First-principles data

Cu2SnTe3 [Imm2]
functional: optB88-vdW
atomic volume: 30.5 A^3/atom

Co2NiCu2 [R-3m]
functional: r2SCAN-L
density of electronic states g(E) within roughly 0.2 eV on either side of the Fermi level: 0.839 states/eV per atom
DOS spin polarization near E_F: -64.72 %
largest local magnetic moment (spin contribution): 1.705 Bohr magnetons

AgAsF₄ [Pmn2₁]
functional: PBE0@PBE
theoretical band gap: 4.89 eV

CaS₃Zn₂ [C2/m]
functional: PET-OMat-S (machine-learned potential)
lowest ω_opt(Γ) (< 0 if imaginary): -71.53 1/cm

FeNiAs [P-62m]
functional: TM
remark: doubtful
atomic volume: 12.1 A^3/atom

Ca₂In₂Zn [C2/m]
functional: hybrid DFT (HSE06)
atomic volume: 27.3 A^3/atom

LiTe₂V [P6₃/mmc], keeping the LiNbTe₂ lattice
functional: DFT (PBEsol)
average nearest-neighbor distance: 2.771 Å
⟨d_NN⟩ (V site, 6-fold coordination): 2.712 Å

SrGe2I6 [C2/m]
functional: B3LYP
theoretical min. direct gap: 3.522 eV

FeNi₃ [Pmmm]
functional: DFT (PBEsol)
incompressibility: 224 GPa

Ge₂NiVZr₂ [P4̄m2]
functional: DFT (r2SCAN)
total magnetic moment per atom: 0.30 Bohr magnetons per atom

MnS₂Zn [P3m1], alternating spin-up and spin-down (0001) planes
functional: DFT-LDA
total magnetic moment per atom: 0.00 Bohr magnetons per atom

Br₆Ca₂Mn [R3̄]
functional: BEEF-vdW
atomic volume: 33.6 A^3/atom